Computed values

Crystal  Method  Height of In above the clean surface's top atoms [Å]  Displacement of In from the lattice site [Å]  Distance from In to the nearest Mo [Å]  Bader charge of In [e]  Largest displacement of a host atom [Å]
In substituting for one Mo atom at a depth of 0.7 Å in Mo(111)  rev-vdW-DF2  -0.20  0.53  2.79  -0.16  0.21